First-principles data

Calculations on Ba1 Cs1 Li1 O7 P2 [No. 14] with r²SCAN yield a shear modulus μ of 19.3 GPa, a Young's modulus of 49.3 GPa, a Poisson's ratio of 0.28, a volumetric mass density of 3.76 g cm⁻³, a bulk modulus B of 36.6 GPa and a universal anisotropy factor A_U of 0.50.
Calculations on Sc3Rh4Ga [R-3m] with r²SCAN yield a formation energy from the elements of -1.0 eV per atom.
Calculations on Ce2 S5 Zr1 [No. 62] with r²SCAN yield an average Bader volume per Ce atom of 19.3 Å3, an average Bader volume per Zr atom of 12.6 Å3 and an average Bader volume per S atom of 24.6 Å3.
With r²SCAN+rVV10, we obtain for Br2 Nd1 O2 Pr1 [No. 99] a formation energy from the elements of -3.2 eV per atom.
With r²SCAN+rVV10, we obtain for Cu1 Se2 Te1 [No. 8] a mean atomic volume of 24 Å^3/atom.
With r²SCAN+rVV10, we obtain for At1 Cl2 Tl3 [No. 15] a calculated bandgap energy of 1.8 eV.
With r²SCAN, we obtain for B2 F10 H1 Nd1 [No. 11] a nearest-neighbour H–F distance of 0.96 Å, a nearest-neighbour B–F distance of 1.36 Å and a nearest-neighbour Nd–F distance of 2.25 Å.
Calculations on P1 Rh1 S1 [No. 198] with r²SCAN yield a S quadrupolar coupling constant C_Q (absolute value) of 13.8 MHz and a max. NQR freq. (S) of 6.91 MHz.
Calculations on the 99Ru Mössbauer effect in Al6 Fe5 Ru1 [No. 10] with r²SCAN yield a Ru Mössbauer isomer shift with respect to ruthenium metal of -0.35 mm/s, a ruthenium nuclear quadrupole coupling e²Qq of -0.12 mm/s, a main component V_zz of the EFG tensor at Ru of -1.50 ×10²¹ V/m² and an electric field gradient asymmetry η at the ruthenium nucleus of 0.47.
With r²SCAN, we obtain for Cu1 Ga2 Ta1 [No. 123] a B_0 of 160 GPa.
Calculations on Ba1 Fe1 Ni3 O8 [No. 12] with r²SCAN+U yield a nearest-neighbour Ni–O distance of 1.88 Å, a nearest-neighbour Fe–O distance of 1.99 Å and a nearest-neighbour Ba–O distance of 2.69 Å.
Calculations on Cd2 Cl8 Mn1 Pb1 [No. 10] with r²SCAN+U+rVV10 yield a conduction-band effective mass of 0.73 m0.
Calculations on As1 Mn1 Zr1 [No. 139] with r²SCAN yield a formation energy from the elements of -0.9 eV per atom.
With r²SCAN, we obtain for C1 Ir1 V2 [No. 166] a lightness (L*) of 83, a colour parameter a* of 0.00, a b* value of -1 and a C* value in CIELAB color space of 1.
Calculations on F6 K1 Rb2 U1 [No. 14] with r²SCAN+U yield a conduction-band effective mass of 0.54 m0.
With r²SCAN, we obtain for Mg2 Mn1 N4 Re1 [No. 121] a net magnetization of 0.46 T and a DOS spin polarization at E_F of -99 %.
Calculations on Fe2 I8 K1 [No. 12] with r²SCAN+U+rVV10 shifted to the HSE06 gap yield a long-wavelength limit of the optical refractive index n_∞ of 2.34, an ε_∞ of 5.46, a real refractive index (589 nm) of 2.58, an optical birefringence (λ → ∞) of 0.643, a Δn(589 nm) of 0.876 and a direct absorption onset at α = 1 μm⁻¹ of 1.31 eV.
With r²SCAN+rVV10, we obtain for Ca1 Cl6 Pb1 Rb2 [No. 14] a nearest-neighbour Ca–Cl distance of 2.70 Å, a nearest-neighbour Pb–Cl distance of 2.86 Å and a nearest-neighbour Rb–Cl distance of 3.25 Å.
With r²SCAN, we obtain for Ca1 Ge3 La2 Pd4 [No. 115] an unscreened free-electron (Drude) plasma energy of 3.54 eV, a minimum principal-axis bare plasma energy ħω_p,min of 2.88 eV, a lowest plasmon frequency of 12.71 eV, a localised surface plasmon Q factor (−ε_1/ε_2) for 633 nm light of 0.03, an opaque-surface solar absorptance α_sol of 47 % and a light transmittance τ_v of a 10 nm layer of 36 %.
With r²SCAN, we obtain for MnFe6Ge [P-6m2] an average interband dielectric loss factor ε″ over the 800–2500 nm band of 42.
With r²SCAN, we obtain for Am1 K2 O8 Rb1 V2 [No. 164] an electron mass m* in the basal (ab) plane of 16 m0.
With HSE, we obtain for Ge2 Mg1 Se3 [No. 71] a calculated smallest valence-to-conduction band separation at the same k-point of 1.08 eV and a calculated band gap in the presence of spin-orbit coupling of 0.89 eV.
With r²SCAN, we obtain for Rh4 Sn3 Sr2 [No. 64] an optical dielectric constant (real part, 633 nm) of -4.8 and an optical dielectric constant (imaginary part, 633 nm) of 17.
With r²SCAN+rVV10, we obtain for C1 Nb1 Te2 V1 [No. 156] a DOS at E_F of 0.24 per eV per atom.